crystal & symmetry & case & method & remark & result \\
\hline
cubic perovskite KNbO3 & - & under 12 GPa & HSE06 & - & calculated minimum direct band gap 3.692 eV \\
KIrSe2 & P-3m1, trigonal & lattice parameters set to KIrS2 values & SevenNet-0 (machine-learned potential) & - & bulk modulus B 83 GPa \\
C4H12Cl2PtS2 & P21/c, monoclinic & under 0.5 GPa & SCAN & doubtful & harmonic average of the effective mass of holes over crystal directions 9.077 m_0 \\
Sr2Ag2PSb & P-6m2 & +4.5% biaxial strain in the (10-10) plane & HSE06 & - & V/N 28 Å³ per atom \\
WMo2O8 & P-3m1, trigonal & +3% (001) biaxial strain & LDA & - & electronic density of states near the Fermi level (within about 0.4 eV) 0.318 states/eV per atom \\
HfNb2MoS8 & Imm2, orthorhombic & - & r2SCAN+D3(BJ) & - & electronic density of states near the Fermi level (within about 0.4 eV) 0.597 states/eV per atom \\
C14H8S2 & P21/c, monoclinic & under 4 GPa & MACE-MPA-0+D3(BJ) (machine-learned potential) & - & V/N 10 Å³ per atom \\
Be3PbS4 & P-43m & - & HSE06 & - & E_form -0.6 eV/atom \\
LaYAl2 & P4/mmm, tetragonal & - & HSE06 & - & calculated E_gap 0.0 eV \\
Al2PSb & I-42d & -2.4% uniaxial strain along [100], other dimensions held & GLLB-SC & - & electron effective mass 0.34 m_0 \\
HfTiRh6In4 & Amm2 & -2% biaxial strain in the (001) plane & PET-MAD-S 1.6 (machine-learned potential) & doubtful: it relaxed to a cell whose proportions differ from the given one's by over 8% & V/N 16 Å³ per atom \\
CrRh4RuAl2 & P4/mmm, tetragonal & - & PBEsol & - & electronic density of states near the Fermi level (within about 0.2 eV) 0.771 states/eV per atom; spin polarization near the Fermi level -3.17 %; largest local magnetic moment (spin contribution) 2.064 μB; MAE per atom (> 0 for easy axis) -0.036 meV/atom; Ku -0.433 MJ/m³; local orbital moment on the most magnetic species 0.008 μB \\